FeAg2GeSe4 [Pmn2_1, #31] by DFT-r2SCAN → isochoric specific heat at 298 K 0.289 J/(g K)
GaZn2AsO6 [C2/c, #15], mobile electrons by HSE06 + SOC → Seebeck coefficient at 600 K (doping 1e+18 per cm³) -421 μV/K, Seebeck coefficient at 600 K (doping 1e+19 per cm³) -229 μV/K, Seebeck coefficient at 600 K (doping 1e+20 per cm³) -79 μV/K